{"formula": "trigonal Al3Ga2NiSc3", "sg": "P31m", "xc": "BLYP", "density of states within about 0.4 eV of the Fermi level [states/eV per atom]": 0.339}
{"formula": "monoclinic Bi4CuNi2", "sg": "P21/m", "case": "Au substitutional on Cu (Au_Cu), 1/4 substitution", "xc": "r2SCAN", "remark": "doubtful: the cells may differ in a second way, such as a distortion that only some of them made, so their differences needn't come from the stated change", "density of states within about 0.4 eV of the Fermi level [states/eV per atom]": 0.356}
{"formula": "hexagonal Rh6BaGe4", "sg": "P-6m2", "case": "neutral Ge vacancy (V_Ge) (10-fold site), 33-atom host supercell", "xc": "HSE06", "density of states within about 0.4 eV of the Fermi level [states/eV per atom]": 0.388}
{"formula": "trigonal PtZr2HfTe8", "sg": "P3m1", "case": "neutral Zr vacancy (V_Zr) (site 2 of 2), 36-atom host supercell", "xc": "HSE06+D3(BJ)", "remark": "doubtful: the cell's symmetry or starting geometry may have kept it from a lower structure", "density of states within about 0.4 eV of the Fermi level [states/eV per atom]": 0.240}
{"formula": "Sr5Tl3", "sg": "Fmmm", "xc": "HISS", "density of states within about 0.4 eV of the Fermi level [states/eV per atom]": 0.802}
{"formula": "trigonal CoTiSi", "sg": "P31m", "case": "Rh substitutional on Si (Rh_Si) (next to 6 Co and 3 Ti), 1/9 substitution", "xc": "LDA", "density of states within about 0.4 eV of the Fermi level [states/eV per atom]": 0.772}
{"formula": "HfGaAl2", "sg": "I4/mmm", "case": "neutral Hf vacancy, 36-atom cell", "xc": "r²SCAN+D3(BJ)-ATM", "density of states within about 0.4 eV of the Fermi level [states/eV per atom]": 0.321}
{"formula": "tetragonal VNb7", "sg": "I4/mmm", "case": "Zr substitutional on vanadium (Zr_V), 1/4 substitution", "xc": "BEEF-vdW", "density of states within about 0.4 eV of the Fermi level [states/eV per atom]": 1.512}